crystal & theory & remark & ΔE$_{ads}$ from the free atom (negative = exothermic) [eV] \\
\hline
isolated Ag adatom on F-passivated Si(111) with one F per top-layer Si atom & rev-vdW-DF2 & the same calculation in r2SCAN+rVV10 missed its lab check on metal adatoms; an idealized termination & -0.484 \\
a single Cr adatom on Rh(100) & r2SCAN+rVV10 & this method missed its lab check on metal adatoms; the program warned about an electronic state; functionals disagree on its spin & -3.682 \\
individual nickel atom adsorbed on the (0001) surface of ruthenium under an equibiaxial compressive strain of 1.5% & DFT-PBEsol & the same calculation in r2SCAN+rVV10 missed its lab check on metal adatoms & -4.684 \\
a single Zr adatom on Nb(110) & RPBE & the same calculation in r2SCAN+rVV10 missed its lab check on metal adatoms & -4.976 \\
individual molybdenum atom adsorbed on the (111) surface of platinum under an equibiaxial compressive strain of 1.5% & RPBE & the same calculation in r2SCAN+rVV10 missed its lab check on metal adatoms & -4.002 \\
single Co adatom on a coherently strained Zn bilayer on a substrate of Cu(111) & DFT-PBEsol & the same calculation in r2SCAN+rVV10 missed its lab check on metal adatoms; the added element's arrangement is assumed & -2.970 \\
Au₁ on 3% biaxially strained (tensile) graphene & DFT-PBEsol & the same calculation in r2SCAN+rVV10 missed its lab check on metal adatoms & -0.491 \\
single W adatom on one layer of pseudomorphic Cu on Ir(111) & RPBE & the same calculation in r2SCAN+rVV10 missed its lab check on metal adatoms; the adatom is metastable, as it's lower once it enters or rearranges the surface; it's partly embedded in the top layer; the added element's arrangement is assumed & -4.368 \\
individual manganese atom adsorbed on the (111) surface of gold under an equibiaxial compressive strain of 3% & RPBE & the same calculation in r2SCAN+rVV10 missed its lab check on metal adatoms; the adatom is metastable, as it's lower once it enters or rearranges the surface & -2.286 \\
Nb/1T-HfS$_2$ monolayer (single adatom) & r2SCAN+rVV10 & this method missed its lab check on metal adatoms & -4.457 \\
a single Au adatom on TiN(111), with a full layer of F in the places of the next N & r2SCAN+rVV10 & this method missed its lab check on metal adatoms; the adatom is metastable, as it's lower once it enters or rearranges the surface; an idealized termination & -0.508 \\
a single Ga adatom on monolayer WSe2 & rev-vdW-DF2 & the same calculation in r2SCAN+rVV10 missed its lab check on metal adatoms & -0.977 \\